Task: estimate the DFT (r2SCAN) result for an In atom (neighbours O at 2.06, 2.11, 2.13, 2.13 and 2.15 Å; nearest metal Ga at 3.10 Å; 2.54 Å from the defect) at an O vacancy (charge +1; the missing O was bonded to 3 In and 1 Ga; nearest metals In at 2.0 Å, In at 2.3 Å, In at 2.5 Å, Ga at 2.7 Å and Zn at 3.5 Å) in low-density a-InGaZnO4 model with ρ = 4.75 g·cm⁻³ (remark: a learned potential made the glass; this form is never the stable one in HSE06).
Answer: N_s↑ − N_s↓ in the atom's PAW sphere 0.002 electrons, p spin population ρ_p inside the atom's PAW sphere 0.000 electrons and d component of the site-projected spin magnetisation (PAW sphere) 0.001 electrons